DFT results

Formula  Space group  System  Functional  Remark  Result
Ca2MgHg4Ga3  P-4m2, #115  -  HSE12+SOC  -  near-Fermi-level density of states (DOS, window half-width ≈ 0.2 eV) 0.314 states/eV per atom
CrRh2Te4  C2/m  -  PBEsol+SOC  -  near-Fermi-level density of states (DOS, window half-width ≈ 0.2 eV) 0.670 states/eV per atom; maximum local spin moment 2.824 Bohr magnetons; magnitude of the largest atomic orbital magnetic moment 0.032 Bohr magnetons
ZrWSnS6  Cm, #8  -  optB88-vdW  doubtful  near-Fermi-level density of states (DOS, window half-width ≈ 0.2 eV) 0.356 states/eV per atom
W2MoGa2  P4/mbm  -  r²SCAN  -  near-Fermi-level density of states (DOS, window half-width ≈ 0.2 eV) 0.613 states/eV per atom
Cu2Te  Cmcm  -  rVV10  -  near-Fermi-level density of states (DOS, window half-width ≈ 0.2 eV) 0.460 states/eV per atom; shear modulus (VRH average) 10.20 GPa; Young's modulus E in the Hill approximation 27.37 GPa; energy relative to the C2/m phase 52.30 meV atom⁻¹; Poisson's ratio (Hill) 0.342
Mo3CrAl2C2  P3m1, #156  -  r²SCAN  -  near-Fermi-level density of states (DOS, window half-width ≈ 0.2 eV) 0.574 states/eV per atom
Co3Ga  I4/mmm, #139  in the Rh3Ga lattice  r²SCAN  -  near-Fermi-level density of states (DOS, window half-width ≈ 0.2 eV) 0.627 states/eV per atom; Fermi-surface average of v_F 3.650 10⁵ m/s; electron spin polarization in an energy window around E_F -45.81 %; maximum local spin moment 1.849 Bohr magnetons
TaNbB3  Amm2, #38  uniaxial strain ε = +0.5% along [010]  GGA-PBEsol  -  near-Fermi-level density of states (DOS, window half-width ≈ 0.2 eV) 0.260 states/eV per atom; strain-induced change in total energy 0.236 meV atom⁻¹; uniaxial normal stress (compression negative) 2.078 GPa